NaGeN (P63mc), (11-20) surface, 4.7 Å film; PBE; ionisation energy: 3.27 eV
(010) monoclinic YTaO4 surface (P2/c), 16.1 Å film; PBEsol; ionisation energy: 7.44 eV
(100) monoclinic Ge4Si surface (C2/m), 5.7 Å film, hydrogen-capped; LDA; ionisation energy: 4.80 eV
tetradymite-type Bi2Se2Te, two-dimensional structure, 1 layer; PBEsol+D3(BJ); ionisation energy: 5.73 eV